First-principles data

* AgZn2GaSe4 (I-42m), Ag migration by the interstitial mechanism, charge: 1, path: the easiest: HSE06 on a learned potential's paths migration barrier 0.21 eV
* orthorhombic CuEu (Pnma), (101) slab, top layer Eu, then Eu and Cu: DFT (r2SCAN) outer atoms move out from slab middle (Eu) -0.16 Å
* monoclinic rubidium tetrabromoaurate(III) (P21/c), interstitial Br: r²SCAN+rVV10 with HSE06 band edges emission width at 300 K (hole capture at charge -1) 0.45 eV
* CsTmZnTe3 (Cmcm), Al on Zn's site: hybrid DFT (HSE06) (remark: further charges may be stable; 4f levels left out) transition level above valence band (+1/-1) 2.00 eV, transition level below conduction band (+1/-1) 0.09 eV
* GaAlN2 (I-42d), self-trapped hole: DFT (r2SCAN) (remark: no self-trapped carrier was found) trapping energy 0.00 eV
* monoclinic CuBi2SbO6 (P21/c), F-on-O substitution, site multiplicity 4, Wyckoff letter e, coordinates 0.33 0.72 0.44: r²SCAN with HSE06 band edges (remark: further charges may be stable) transition level above valence band (+1/-1) 1.96 eV, transition level below conduction band (+1/-1) 0.92 eV
* In2(CN2)3 (R-3c), (01-12) surface, ending in N over C, from the bulk band edges: DFT (r2SCAN) ionization potential 6.76 eV
* monoclinic CrY2O6 (C2/c), (001) slab, top layer YO, then O, from the bulk band edges: hybrid DFT (HSE06) ionization potential 6.88 eV
* monoclinic TiSi2O6 (C2/c), interstitial O, growth conditions most conducive to defect formation: r²SCAN with HSE06 band edges (remark: further charges may be stable) formation energy with Fermi level at valence band top (charge +2) -0.07 eV, formation energy with Fermi level at valence band top (charge +1) 1.57 eV, formation energy with Fermi level at valence band top (charge 0) 3.15 eV, formation energy with Fermi level at valence band top (charge -1) 6.56 eV, formation energy with Fermi level at valence band top (charge -2) 9.59 eV
* Lu2WO6 (P2/c), (001) surface, ending in half a plane of Lu over 2 O, from the bulk band edges: DFT (r2SCAN) ionization potential 6.47 eV
* monoclinic ordered In0.25Al0.75N (Cm), N-on-Al antisite defect, lattice site 2a (0.5 0 0.5), host decomposition products as atomic reservoirs: r²SCAN with HSE06 band edges (remark: further charges may be stable) formation energy with Fermi level at valence band top (charge +2) 3.91 eV, formation energy with Fermi level at valence band top (charge +1) 4.64 eV, formation energy with Fermi level at valence band top (charge 0) 6.38 eV, formation energy with Fermi level at valence band top (charge -1) 8.52 eV, formation energy with Fermi level at valence band top (charge -2) 12.23 eV
* α-Al2O3 (R-3c), Cl on O's site next to Zr on Al's site: PBE0 binding energy (positive if they attract) (Cl_O(+1) + Zr_Al(+1) → Cl_O–Zr_Al(+2)) -0.38 eV, binding energy (positive if they attract) (Cl_O(+1) + Zr_Al(0) → Cl_O–Zr_Al(+1)) 0.31 eV, binding energy (positive if they attract) (Cl_O(+1) + Zr_Al(-1) → Cl_O–Zr_Al(0)) 1.06 eV
* 1T-zirconium(IV) selenide (P-3m1), Ta-on-Zr substitution, growth conditions most conducive to defect formation: r²SCAN+rVV10 with HSE06 band edges formation energy with Fermi level at valence band top (charge +1) -0.22 eV, formation energy with Fermi level at valence band top (charge 0) 0.49 eV, formation energy with Fermi level at valence band top (charge -1) 1.56 eV
* monoclinic Cu4KAsS4 (P21), K-site vacancy, growth conditions most conducive to defect formation: r²SCAN with HSE06 band edges formation energy with Fermi level at valence band top (charge 0) 1.29 eV, formation energy with Fermi level at valence band top (charge -1) 1.42 eV
* monoclinic strontium gallate (P21), O-site vacancy, 2a position with (x, y, z) = (0.43, 0.17, 0.26): hybrid DFT (HSE06) (remark: further charges may be stable) transition level above valence band (+2/0) 2.42 eV, transition level below conduction band (+2/0) 2.39 eV
* monoclinic TaLi5O5 (C2/m), Tm-on-Li substitution, on the 4i (0.29, 0, 0.15) site: r²SCAN with HSE06 band edges (remark: further charges may be stable) emission width at 300 K (hole capture at charge +1) 0.71 eV
* monoclinic SnBiBS4 (P21), (10-1) slab, top layer SnS, then 2 S: r²SCAN+rVV10 tensile surface stress averaged over directions -0.1 N/m
* orthorhombic Al4Ba7Sb9 (Pmmn), (110) slab, top layer half a plane of Sb, then Ba: r²SCAN+rVV10 work function 4.14 eV
* aluminium nitride, interstitial S (S_i) diffusion, q=0: hybrid DFT (HSE06) (remark: this method missed its lab check) migration barrier (in all three dimensions) 1.36 eV
* trigonal HoLi3Sb2 (P-3m1), (0001) slab, top layer half a plane of Li, then Li and Sb: DFT (r2SCAN) surface energy 0.50 J/m²
* Ba2LaInTe5 (Cmc21), (010) surface, ending in LaTe over Te: r²SCAN+rVV10 filled surface states above valence top 0.22 eV, tensile surface stress averaged over directions 0.5 N/m
* orthorhombic yttrium sesquiselenide (Fddd), La-on-Y substitution, 16g site at (0.12, 0.12, 0.38), under growth conditions most favorable to the defect: r²SCAN+rVV10 with HSE06 band edges formation energy with Fermi level at valence band top (charge 0) 0.58 eV
* cubic SrTiO3 (Pm-3m), neutral Sr vacancy, Sr-rich: DFT (r2SCAN) formation energy 9.32 eV
* hexagonal GaInO3, Ga-site vacancy: r²SCAN with HSE06 band edges transition level above valence band (+3/+2) 0.76 eV, transition level below conduction band (+3/+2) 2.52 eV, transition level above valence band (+2/+1) 0.78 eV, transition level below conduction band (+2/+1) 2.50 eV, transition level above valence band (+1/0) 1.60 eV, transition level below conduction band (+1/0) 1.68 eV